We ran r²SCAN on TaMo2N4 (P63/mmc) and found that its calculated density is 9.09 g cm⁻³, its crystal binding energy relative to isolated atoms is 5.98 eV atom⁻¹ and its electronic density of states at the Fermi level N(EF) is 0.409 per eV per atom.
When Cu2ZnSiS4 (Pc) is calculated with r²SCAN, the calculated density is 4.04 g cm⁻³, the energy relative to competing phases is -17 meV atom⁻¹ and the crystal binding energy relative to isolated atoms is 3.90 eV atom⁻¹. When Cu2ZnSiS4 (orthorhombic wurtz-stannite, Pmn21) is measured, the density is 3.97 g/cm³ (calculated from X-ray cell).
When Ag2BeSiSe4 (I-4) is calculated with r²SCAN+rVV10, the calculated density is 5.37 g cm⁻³, the energy relative to competing phases is 19 meV atom⁻¹ and the crystal binding energy relative to isolated atoms is 3.70 eV atom⁻¹.
When LaSb3S6 (Pc) is calculated with r²SCAN+D4, the calculated density is 4.61 g cm⁻³ and the energy relative to competing phases is 39 meV atom⁻¹.
We ran r²SCAN on PrPtGa2 (Cmcm) and found that its calculated density is 9.87 g cm⁻³, its energy relative to competing phases is 45 meV atom⁻¹ and its electronic density of states at the Fermi level N(EF) is 0.38 per eV per atom.
When LiTlCd2Se4 (I-42m) is calculated with r²SCAN+rVV10, the calculated density is 5.66 g cm⁻³, the energy relative to competing phases is -1 meV atom⁻¹ and the crystal binding energy relative to isolated atoms is 2.90 eV atom⁻¹.
We ran LDA on Sc4Zr2Cu8Be12Zn3 (I4/mmm) and found that its calculated density is 5.70 g cm⁻³, its energy relative to competing phases is 20 meV atom⁻¹ and its electronic density of states at the Fermi level N(EF) is 0.38 per eV per atom.
We ran r²SCAN on Sc2HfO5 (P-1) and found that its calculated density is 6.24 g cm⁻³, its energy relative to competing phases is 26 meV atom⁻¹ and its crystal binding energy relative to isolated atoms is 7.39 eV atom⁻¹.
We ran r²SCAN+rVV10 on LaBi5S8 (Pm) and found that its calculated density is 6.39 g cm⁻³, its energy relative to competing phases is 154 meV atom⁻¹ and its crystal binding energy relative to isolated atoms is 3.62 eV atom⁻¹.
When ScCoSn (F-43m) is calculated with r²SCAN, the calculated density is 6.14 g cm⁻³ and the crystal binding energy relative to isolated atoms is 4.35 eV atom⁻¹.
When In6IrO12 (R-3) is calculated with r²SCAN+rVV10, the calculated density is 7.73 g cm⁻³, the energy relative to competing phases is 17 meV atom⁻¹ and the crystal binding energy relative to isolated atoms is 4.68 eV atom⁻¹.
When Ti4TcO10 (I4_1/a) is calculated with r²SCAN, the calculated density is 4.29 g cm⁻³, the energy relative to competing phases is 38 meV atom⁻¹ and the crystal binding energy relative to isolated atoms is 6.52 eV atom⁻¹.
We ran r²SCAN on FeCo5Rh2 (Amm2) and found that its calculated density is 9.75 g cm⁻³, its energy relative to competing phases is 81 meV atom⁻¹, its crystal binding energy relative to isolated atoms is 4.89 eV atom⁻¹ and its electronic density of states at the Fermi level N(EF) is 0.81 per eV per atom.
We ran r²SCAN+rVV10 on GdHg15Be4AsSe19 (P1) and found that its calculated density is 7.71 g cm⁻³, its energy relative to competing phases is 68 meV atom⁻¹ and its crystal binding energy relative to isolated atoms is 2.55 eV atom⁻¹.
When Au2Al3Pb (P4/nmm) is calculated with r²SCAN, the calculated density is 9.52 g cm⁻³, the energy relative to competing phases is 35 meV atom⁻¹, the crystal binding energy relative to isolated atoms is 3.75 eV atom⁻¹ and the electronic density of states at the Fermi level N(EF) is 0.36 per eV per atom.
We ran r²SCAN on MgTa2O6 (P-31m) and found that its calculated density is 7.65 g cm⁻³, its energy relative to competing phases is 91 meV atom⁻¹ and its crystal binding energy relative to isolated atoms is 6.87 eV atom⁻¹.
When RbBa3Pt8 (R3m) is calculated with r²SCAN, the calculated density is 13.51 g cm⁻³, the crystal binding energy relative to isolated atoms is 5.08 eV atom⁻¹ and the electronic density of states at the Fermi level N(EF) is 0.251 per eV per atom.
We ran r²SCAN on Hf8O15F2 (P-1) and found that its calculated density is 9.79 g cm⁻³, its energy relative to competing phases is 29 meV atom⁻¹ and its crystal binding energy relative to isolated atoms is 7.61 eV atom⁻¹.
We ran r²SCAN+rVV10 on LiZn4AuSi4F30 (P1) and found that its calculated density is 4.39 g cm⁻³, its energy relative to competing phases is 12 meV atom⁻¹ and its crystal binding energy relative to isolated atoms is 4.26 eV atom⁻¹.
We ran r²SCAN on crednerite CuMnO2 and found that its calculated density is 5.46 g cm⁻³, its energy relative to competing phases is -9 meV atom⁻¹ and its crystal binding energy relative to isolated atoms is 4.72 eV atom⁻¹. Experiment gives it a density of 5380 kg/m³ (crednerite).
We ran r²SCAN on B2 ZrRu (Pm-3m) and found that its calculated density is 9.22 g cm⁻³, its energy relative to competing phases is -218 meV atom⁻¹, its crystal binding energy relative to isolated atoms is 6.71 eV atom⁻¹ and its electronic density of states at the Fermi level N(EF) is 0.23 per eV per atom.
We ran r²SCAN on Cu2Cd5InS8 (P2) and found that its calculated density is 4.74 g cm⁻³, its energy relative to competing phases is 37 meV atom⁻¹, its crystal binding energy relative to isolated atoms is 3.12 eV atom⁻¹ and its electronic density of states at the Fermi level N(EF) is 0.35 per eV per atom.
When ZnAl4As4Se (R3m) is calculated with r²SCAN, the calculated density is 4.01 g cm⁻³, the energy relative to competing phases is 4 meV atom⁻¹ and the crystal binding energy relative to isolated atoms is 3.65 eV atom⁻¹.
When Cs6InAs3 (P2_1/m) is calculated with r²SCAN+rVV10, the calculated density is 4.84 g cm⁻³, the energy relative to competing phases is -53 meV atom⁻¹ and the crystal binding energy relative to isolated atoms is 2.26 eV atom⁻¹.